Computed values

formula	space group	case	theory	remark	result
As3B5InP3	Cm	+3% [100]/[010] shear strain	BEEF-vdW	-	N(E) within ~0.4 eV of EF 0.122 states/eV per atom; strain energy Es 3.377 meV/atom; stress in shear 2.418 GPa
Bi2S4Sr	R-3m	-	DFT (LDA)	-	V/N 25 Å³ per atom
CsKNa2P4Zn4	I4mm	-	PET-OMAD-S (machine-learned potential)	-	V/N 22 Å³ per atom
MoV4	R-3m	-	optPBE-vdW	-	V/N 14 Å³ per atom
BrCuINa	P3m1	-	DFT-PBEsol	-	electron effective mass m* 0.21 m_0
Bi2Ir	C2/m	-	DFT-PBEsol	without LO-TO splitting	ω_max(Γ) 162 cm⁻¹
InGaSb2	R3m	-	DFT-PBEsol	-	V/N 32 Å³ per atom
Al2CuNi2Pt	Amm2	uniaxial strain ∥ [001]: -1.6%	DFT-PBEsol	-	N(E) within ~0.2 eV of EF 0.429 states/eV per atom; strain energy Es 1.328 meV/atom; axial stress under uniaxial loading (tensile positive) -2.216 GPa
Mg4CdSnS6	P2/m	-	hybrid DFT (HSE06)	-	V/N 19 Å³ per atom
monoclinic benzene (C6H6)	-	(001)-plane biaxial strain: -3%	rVV10	doubtful	direction-averaged hole mass mh (harmonic mean) 2.205 m_0
Be2F3I	Cm	+1.5% strain along [010], no Poisson relaxation	DD-RSH-CAM	-	calculated smallest valence-to-conduction band gap at the same k-point 8.488 eV
WCuAl	Imma	-	DFT-PBEsol	-	min. optical phonon freq. at Γ (imag. as negative) 109.9 cm⁻¹
Ni3Sn-type InNi3	-	-	hybrid DFT (HSE06)	-	N(E) within ~0.2 eV of EF 0.380 states/eV per atom; spin polarization near EF -34.86 %; largest local spin magnetic moment μ_spin 0.669 Bohr magnetons
Au2Cu	Cmcm	-	DFT-PBEsol	-	N(E) within ~0.4 eV of EF 0.284 states/eV per atom; relative energy vs. I4/mmm ordering 17.31 meV/atom
RbIBr6	R-3m	-	DFT-PBEsol	doubtful: two programs disagree under PBEsol	reflectivity at 589 nm 63.57 %; optical constant k at λ = 589 nm 2.765
K3In2Br5	I4/mmm	-1.2% biaxial strain in the (100) plane	DFT (r2SCAN)	-	V/N 36 Å³ per atom